{"compound": "gaseous [TaCl5]2", "system": "name: tantalum pentachloride dimer", "method": "ωB97X-D3(BJ)", "Hirshfeld charge per Ta atom [e]": 0.54, "algebraically smallest Hirshfeld charge of an individual chlorine atom [e]": -0.14, "maximum Hirshfeld partial charge among the Cl atoms [e]": -0.08}